[DFT-HSE06] Cu4InSb in F-43m: calculated bandgap = 0.00 eV
[DFT-PBEsol] Al2SeS in Cmme, 2 + 2 superlattice (remark: doubtful: the gap is so narrow that the bands may be inverted): harmonic mean of the directional hole effective masses = 0.226 m_0
[DFT-PBEsol] CrAs2 in P63/mmc: formation energy per atom = -0.05 eV per atom
[DFT-PBEsol] MnNiAl2 in P4/mmm: density of states N(E) averaged over approximately E_F ± 0.4 eV = 0.493 states/eV per atom, spin polarisation in the vicinity of the Fermi level = -24.09 %, largest atomic spin magnetic moment = 2.103 μ_B, spin-orbit-induced magnetic anisotropy energy (positive for an easy axis) = 0.103 meV per atom, MCA energy density (+ easy axis, − easy plane) = 1.358 MJ/m³, orbital moment m_orb of the most strongly magnetic element = 0.025 μ_B
[DFT-PBEsol] AgAu6In in P-6m2: average volume per atom = 17.3 Å³ per atom
[DFT-HSE06] AgAuIn2 in P21/c, 2/2 superlattice: formation energy per atom = -0.13 eV per atom
[PET-OMat-S (machine-learned potential)] Mg2YSiGe in Cmme, 2/2 superlattice: polycrystalline shear modulus in the Voigt-Reuss-Hill approximation = 24.36 GPa, isotropic Young's modulus in the Voigt–Reuss–Hill (VRH) scheme = 64.73 GPa, Poisson's ratio (Hill) = 0.329, speed of sound (longitudinal, polycrystalline) = 5.003 km/s, transverse acoustic velocity v_T in polycrystalline form = 2.529 km/s, elastic Debye temperature θ_D = 307.1 K
[DFT-r2SCAN] MoWIr2Co4 in Amm2, 1/1 superlattice: formation energy per atom = -0.07 eV per atom
[optB88-vdW] K6OS2 in P-3m1 (remark: doubtful): harmonic mean of the directional hole effective masses = 1.674 m_0
[r2SCAN+rVV10] Zr3Pt2Ni in P21/m: average volume per atom = 18.2 Å³ per atom
[DFT-HSE06] Pd3CuIn in C2/c: formation energy per atom = -0.51 eV per atom
[DFT-PBEsol] VNiGe in P-6m2: formation energy per atom = -0.33 eV per atom
[DFT-r2SCAN] CdZn2Bi2 in P-3m1: lattice parameter a = 4.406 Å, cell parameter along the c axis = 7.743 Å, ρ_calc = 8.435 g/cm3, mean nearest-neighbor separation = 2.866 Å, average distance between Bi and its 7 nearest neighbours = 2.963 Å
[DFT-PBEsol] Ni3Sb in P63/mmc: formation energy per atom = -0.18 eV per atom; vs measured: Ni3Sb (δ, Pmmn): formation enthalpy = -75.3 kJ/mol
[DFT-PBEsol] Y2Ag2SiGe in P-6m2, 1/1 superlattice: density of states N(E) averaged over approximately E_F ± 0.4 eV = 0.394 states/eV per atom, highest zone-center phonon frequency of the computed cell = 294.5 1/cm
[PET-MAD-S 1.6 (machine-learned potential)] Sr2AlInBi4 in P4/mmm, 1/1 superlattice: bulk elastic modulus = 38 GPa